Simulation summary

compound & space group & case & functional & remark & result \\
\hline
Σ17 (223)[1-10] symmetric tilt grain boundary in fluorite NiSi2 & - & - & DFT-r2SCAN & a lower structure may exist; may depend on the cell's size & radius of the largest interstitial hole, to the nearest nucleus 2.45 Å \\
clean amorphous InGaZnO₄ & - & N atom (bonded to 2 C and Hf, and to Zn of the surface) of intact adsorbed Hf(NMe2)4, surface coverage 0.86 nm⁻² & PBEsol ΔSCF on r2SCAN+rVV10 geometries & its lab check passed, but had no case like this; one small patch, and a learned potential made the glass; partly dissociated, with a bond stretched by over 18% & core-level N 1s binding energy (from the vacuum level of the adsorbate-free surface, calibrated to one measured line) 404.48 eV \\
the gas-phase dissociation LaFCl2 → LaCl2 + F & - & - & B2GP-PLYP-D3(BJ)//ωB97X-D3(BJ) & not checked against measurements & bond dissociation energy at 0 K 6.67 eV \\
gas-phase ion-pair formation e⁻ + Co(C2Me2)(CO)(NO) → Co(C2Me2)(CO)⁺ + NO⁻ + e⁻ & - & C2Me2: 2-butyne & B2GP-PLYP-D3(BJ)//ωB97X-D3(BJ) & not checked against measurements & thermochemical threshold energy at 0 K 7.70 eV \\
Hf₀.₅Zr₀.₅O₂ in space group Pca2₁ (No. 29) & - & fully relaxed Hf₁₆Zr₁₆O₆₄ supercell, one special quasi-random structure & DFT-r2SCAN & not checked against measurements & Hill bulk modulus 214 GPa; Hill shear modulus 113 GPa \\
loss of a C atom from CCCCC* to the Ru(0001) surface, leaving CCCC* + C* & - & - & harmonic transition-state theory on RPBE//rev-vdW-DF2 & - & log10 of the forward rate constant in s⁻¹ (200 °C) 1.8; log10 of the forward rate constant in s⁻¹ (300 °C) 3.8; log10 of the forward rate constant in s⁻¹ (400 °C) 5.1; log10 of the backward rate constant in s⁻¹ (300 °C, per site at unit coverages) 2.0 \\
ZrO₂ in the tetragonal P42/nmc phase with 6.25% silicon substitution on the cation sublattice & - & in-plane lattice fixed to the polar phase's (001) plane at -3% biaxial strain, most stable orientation of this phase, one Zr₃₀Si₂O₆₄ special quasirandom structure & DFT-r2SCAN & the same calculation in r2SCAN+rVV10 missed its lab check; the tetragonal cell is distorted, and is tetragonal only on average & energy relative to the polar Pca21 film -67.5 meV per formula unit \\
Si(100)-(2×1):H,OH with one of each on every dimer and all OH along the same edge of the row & - & surface O atom (bonded to H, and to Si of the adsorbate; donating an H bond to O; 0.4 Å above the adsorbate-free surface's top heavy atom) beside reacted Si2H6 (split into SiH3 (on Si) and H4OSi (with OH from the slab, with no bond to the surface)), surface coverage 0.85 nm⁻² & r2SCAN ΔSCF on r2SCAN+rVV10 geometries & its lab check passed, but had no case like this; other products may be lower & core-level O 1s binding energy (from the vacuum level of the adsorbate-free surface, calibrated to one measured line) 536.40 eV \\
one zinc atom on an unsupported 1T-phase PtSe₂ monolayer with one selenium vacancy on the upper side & - & at its adsorption site for approach from above, sheet supercell of 47 atoms & r2SCAN+rVV10 & - & highest filled level relative to the vacuum (on the atom's side) -5.33 eV; lowest empty level relative to the vacuum (on the atom's side) -4.78 eV \\
RhCl(CO)₂ adsorbed on the Rh(111) surface precovered with 4.0 × 10^14 NH/cm² & - & in-plane cell area 1.01 nm² & RPBE//rev-vdW-DF2 & the same calculation in rev-vdW-DF2 missed its lab check on clean surfaces & adsorption energy (negative if bound) -1.71 eV; change in adsorption energy from the clean surface (positive if weaker) 0.21 eV \\
aqueous cleavage of the Si-F bond of Si(OSiH3)(OH)2-F (a cluster model of fluorinated SiO2) by OH⁻ & - & 3 additional explicit water molecules, 1 M etchant, associative mechanism & LC-ωPBE-D3(BJ)/SMD//B3LYP-D4 & this method missed its lab check & Gibbs energy barrier at 25 °C (largest rise from the reactants or any minimum reached first) 50.1 kJ/mol; log10 of the Eyring rate per bond in s⁻¹ (25 °C, 1 mol/L of etchant) 4.0 \\
H at an interstitial site in amorphous In-Zn oxide (In:Zn = 5:1 at. ratio) & - & simulation cell of 174 atoms, sample ID 7 & DFT-HSE06 & a learned potential made the glass; not checked against measurements; the RPA puts such levels lower in energy & transition level below conduction band (+1/-1, between each charge's most stable site, counting only the hydride at -1) -1.29 eV; transition level below conduction band (+1/-1, between each charge's most stable site) -1.09 eV \\
NH₂/NH-terminated β-Si₃N₄(0001) (6.0 NH₂ nm⁻², 6.0 NH nm⁻²) & - & band of the N-H stretch of weakly hydrogen-bonded NH bonded to two Si (one mode per cell) at the reacting site before the step N-H* + SiMe2(NMe2)2 → N-SiMe(NMe2)2* + CH4, in-plane cell area of 1.5 nm² & DFT-PBEsol & not checked against measurements & infrared intensity (per cell, field normal to the surface) 18 km/mol \\
amorphous SiO₂ film surface with an areal OH density of 4.1/nm² & - & reaction [C2H3O2]* + Hf(NO3)4 → NO3* + [C2H3O2]Hf(NO3)3 at a full inhibitor layer of acetic acid (bound by AcOH + OH* → C2H3O2* + H2O; 3.4 per nm²), A = 1.45 nm² per cell & ωB97M-V//r2SCAN+rVV10 & not checked against measurements; one patch of a glass that a learned potential made; the slab has a lower form & reaction energy (from the separated reactants to the adsorbed products) -0.89 eV; reaction energy (from the separated reactants to the separated products) 0.35 eV \\
amorphous Al2O3 on amorphous SiO2 & - & O atom (bonded to 3 Al at 1.73 to 1.91 Å; 2.2 Å from the defect's centre; 5.2 Å into the amorphous Al2O3 from the interface) at an O vacancy (charge 0; 4.4 Å into the amorphous Al2O3 from the interface) in a stack & HSE06 ΔSCF & atoms' shifts narrowly missed their lab check; one small model of the interface; includes a wider rearrangement of the stack; atoms move off their sites & core-level O 1s binding-energy shift (relative to the same atom without the defect) -0.60 eV \\
InMe3 adsorbed on bare Ni(111) & - & undissociated, 1.20 molecules/nm² & r2SCAN+rVV10 & at best metastable, as a reacted form is lower in r2SCAN+rVV10 & deformation energy of the surface 0.03 eV; deformation energy of the adsorbate 0.05 eV; interaction energy of the deformed adsorbate and surface -0.66 eV; nonlocal dispersion term of the adsorption energy -0.36 eV \\
the aqueous cleavage of the Y-O bond of Y(OH)2(H2O)-OSi(OH)3 (a cluster model of a silicate of Y) by HF & - & 3 further explicit waters, etchant at 1 mol/L, a path on which the metal first binds the new group & ωB97M-V/C-PCM//B3LYP-D4 & this method missed its lab check; the change with temperature is unreliable; the metal has fewer neighbors than in many solids, so may react far more easily than its film; the metal may hold too few waters; ωB97M-V's barriers on metals are below measured ones; forms with a further bridge, which can be much lower, were left out & log10 of the Eyring rate per bond in s⁻¹ (80 °C, 1 mol/L of etchant) 5.1 \\
Ti-doped polar orthorhombic HfO₂ (Pca2₁) with Ti on 18.8% of cation sites & - & 0 GPa, one Hf₂₆Ti₆O₆₄ quasirandom supercell, spatially uniform +P to −P switching, cross-plane oxygen motion through Pbcm & r2SCAN+rVV10 & - & volume per cation site (at the transition state) 31.57 Å³; computed band gap (at the transition state) 3.3 eV \\
monoclinic HfO₂, space group P21/c, doped with scandium (6.25% of cation sites) and containing 1.56% compensating oxygen vacancies & - & in-plane lattice fixed to the polar phase's (111) plane at +2% biaxial strain, most stable orientation of this phase, one Hf₃₀Sc₂O₆₃ special quasirandom structure & r2SCAN+rVV10 & - & mean Bader charge of Sc 2.11 e; mean Bader charge of Hf 2.72 e; mean Bader charge of O -1.36 e \\
zinc-blende InP & F-43m & vacancy of P, charge +2, spin 1/2, about C3v symmetry, nucleus: In with 3 P at 2.51 Å, with the most spin, mean of 3 alike & r2SCAN on HSE06 geometries & this charge is never the stable one; the isotropic part lacks core polarization; in a test radical the isotropic part was over 25% off the all-electron value & isotropic ¹¹⁵In hyperfine coupling a 107 MHz; axial ¹¹⁵In hyperfine coupling b (A∥ = a + 2b) 42.2 MHz \\
triclinic HfZrO₄ & P1̄ & Zn interstitial (Znᵢ), ordered alloy & DFT-r2SCAN & - & Bader charge of the Zn atom (defect charge +2) 1.24 e; Bader charge of the Zn atom (defect charge 0) 0.44 e \\
WSi₂ & - & step running along the [33̄1] direction on the (110) facet, C11b structure, unreconstructed, one layer high, from the vicinal (4 3 -3) surface with terraces 7.9 Å wide & r2SCAN+rVV10 on rescaled PBEsol geometries & this method missed its lab check & step formation energy per period 1057 meV; step formation energy per length 134.7 meV/Å \\
t-HfO₂ (112) slab in vacuum (P42/nmc, 8 cation layers) & - & atomic oxygen chemisorbed as peroxide, 3 per side in each 36 Å² surface cell, axes of the 3.6 × 3.6 × 5.2 Å cell & r2SCAN+rVV10 & not checked against measurements; it may have no barrier to the lower form; only metastable & surface energy (mean of both faces, relative to the crystal and free O2 at 0 K) 2.4 J/m²; energy relative to the bulk monoclinic (P21/c) phase and free O2 at 0 K 798.2 meV per cation; energy change from the bare film (per O added as a peroxide, taking up O2, negative if favorable) 0.208 eV; energy above the lowest structure found for this film 23 meV per cation; magnitude of the difference between its faces' vacuum levels 0.01 eV; change in ionisation energy from the bare film (from the bulk band edge, mean of both faces) 2.44 eV \\
initially bare amorphous Al2O3, after adsorbing 9.9 HCl per nm² & - & 1.11 nm² cell & r2SCAN+rVV10 & a rebuilt layer, which a real surface needn't reach; one patch of a glass that a learned potential made & mean Bader charge before the modification (surface O bonded to 1 H of the added atoms) -1.71 e; mean Bader charge after the modification (surface O bonded to 1 H of the added atoms) -1.51 e; mean length of the intact back bonds to Al before the modification (surface O bonded to 1 H of the added atoms) 1.788 Å; mean length of the intact back bonds to Al after the modification (surface O bonded to 1 H of the added atoms) 1.820 Å \\